Computed values

With DFT (LDA), we obtain for Dy-doped wurtzite AlN with Dy on 4.17% of cation sites (σ = 0, single SQS configuration, Al46Dy2N48) (remark: the same calculation in r2SCAN+rVV10 missed its lab check) an ε∞ perpendicular to c of 4.63 and an electronic contribution-only relative permittivity ε∞,33, 3 ∥ c of 4.82.

With DFT (LDA), we obtain for Sc-doped wurtzite GaN with Sc on 25% of cation sites ((0001) film, -1% biaxial strain, one Ga36Sc12N48 SQS) (remark: the same calculation in r2SCAN+rVV10 missed its lab check) an ε∞ perpendicular to c of 6.00 and an electronic contribution-only relative permittivity ε∞,33, 3 ∥ c of 6.21.